Computed values

Q: What does LC-ωPBE-D3(BJ)/SMD//B3LYP-D4 give for the H2F3⁻-induced splitting of the Si–N bond of the water-solvated silicon nitride cluster Si(NH2)3-NH2 (3 further explicit waters, etchant at 1 mol/L, associative path) (remark: this method missed its lab check; the change with temperature is unreliable; ωB97M-V's Si-N barriers are far below those from measured etch rates)?
A: The log10 of the Eyring rate per bond in s⁻¹ (80 °C, 1 mol/L of etchant) is 8.9.

Task: estimate the LC-ωPBE-D3(BJ)/SMD//B3LYP-D4 result for HF2⁻-mediated Ge–O cleavage of Ge(OH)2F-OSiH3, a cluster model of oxidized SiGe, in aqueous solution (3 further explicit waters, etchant at 1 mol/L, associative path) (remark: this method missed its lab check; the change with temperature is unreliable).
Answer: log10 of the Eyring rate per bond in s⁻¹ (80 °C, 1 mol/L of etchant) 7.2

Task: estimate the PBE0-D3(BJ)/SMD//B3LYP-D4 result for the breaking of the Ge-Si bond in a cluster model of SiGe, GeH2(SiH3)-SiH3, by HF with H3O⁺ participation in the aqueous phase (3 further explicit waters, etchant at 1 mol/L, its parts already together, direct path with no adduct) (remark: this method missed its lab check; the change with temperature is unreliable; ωB97M-V's barriers for Ge and SiGe are far above those from measured etch rates).
Answer: log10 of the Eyring rate per bond in s⁻¹ (80 °C, 1 mol/L of preassociated etchant) -24.5

Task: estimate the ωB97M-V/C-PCM//B3LYP-D4 result for the aqueous cleavage of the In-O bond of In(OH)2(H2O)-OZn(OH)(H2O)2 (a cluster model of an oxide of In, Ga, Zn or Sn, such as IGZO or ITO) by H2O2 (keeping its O-O bond) (3 further explicit waters, etchant at 1 mol/L, a path on which the metal first binds the new group) (remark: this method missed its lab check; the change with temperature is unreliable; the metal has fewer neighbors than in many solids, so may react far more easily than its film; the metal may hold too few waters; ωB97M-V's barriers on metals are below measured ones; forms with a further bridge, which can be much lower, were left out).
Answer: log10 of the Eyring rate per bond in s⁻¹ (80 °C, 1 mol/L of etchant) 5.3

Q: What does PBE0-D3(BJ)/SMD//B3LYP-D4 give for SiH(SiH3)2-H + NH3 (Si-H cleavage in water, Si cluster model) (3 further explicit waters, etchant at 1 mol/L, direct path with no adduct) (remark: this method missed its lab check; the change with temperature is unreliable; rough, as its top isn't a saddle)?
A: The log10 of the Eyring rate per bond in s⁻¹ (80 °C, 1 mol/L of etchant) is -11.8.

Task: estimate the PBE0-D3(BJ)/SMD//B3LYP-D4 result for the aqueous cleavage of the Si-O bond of Si(C2H5)(OH)2-OSiH3 (a cluster model of a low-k film or a silane's monolayer) by HF (3 further explicit waters, etchant at 1 mol/L, associative path) (remark: this method missed its lab check; the change with temperature is unreliable).
Answer: log10 of the Eyring rate per bond in s⁻¹ (80 °C, 1 mol/L of etchant) 1.0

Q: What does DLPNO-CCSD(T)/CBS//B3LYP-D4 plus ωB97M-V/SMD solvation give for the Si–H bond-breaking reaction between the F⁻ anion and SiF3-H with water as solvent (3 further explicit waters, etchant at 1 mol/L, associative path) (remark: this method missed its lab check; the change with temperature is unreliable)?
A: The log10 of the Eyring rate per bond in s⁻¹ (80 °C, 1 mol/L of etchant) is -0.7.

Task: estimate the r2SCAN-D4/SMD//B3LYP-D4 result for the aqueous cleavage of the B-N bond of B(NH2)(OH)-NHB(NH2)2 (a cluster model of boron nitride) by F⁻ (3 further explicit waters, etchant at 1 mol/L, associative path) (remark: this method missed its lab check; the change with temperature is unreliable).
Answer: log10 of the Eyring rate per bond in s⁻¹ (80 °C, 1 mol/L of etchant) -1.0